Simulation summary

compound & system & method & result \\
\hline
2H-germanium & (101̄1)-oriented surface, 17.1 Å film, hydrogen-capped & LDA & electron affinity χ 3.6 eV \\
InAlSTe₂ & I_{Te} center (6-fold site) in a sheet, 25% I & PBE & thickness between the outermost atoms 7.032 Å; ⟨d_NN⟩ (dopant site, 6-fold coordination) 3.188 Å; relative change in area per atom 2.271 % \\